DFT results

With RPBE on r²SCAN geometries, we obtain for La migration by the vacancy mechanism in ZrN (space group Fm-3m) (on Zr's site, paired with a vacancy of Zr, rich limits set by the pure elements or spontaneous vacancies, ignoring other compounds) (remark: the same calculation in r2SCAN missed its lab check; diffusion in real samples may be far faster) a Q with thermal equilibrium vacancies (Zr-rich limit) of 5.83 eV and a Q with thermal equilibrium vacancies (N-rich limit) of 3.86 eV.
Calculations on scission of surface-bound SiCl2(CH3)2 into surface-bound SiCl2CH3 and CH3 on Cu(111) with harmonic transition-state theory on rev-vdW-DF2 (remark: this method missed its lab check on barriers) yield a log10(k_1/s⁻¹), forward step, T = 200 °C of -13.0, a log10(k_1/s⁻¹), forward step, T = 300 °C of -8.4, a log10(k_1/s⁻¹), forward step, T = 400 °C of -5.2, a log10 of the reverse rate constant in s⁻¹ at 300 °C, per site at unit coverages of -4.3 and a log10 of the reactive sticking probability at 300 °C of -21.1.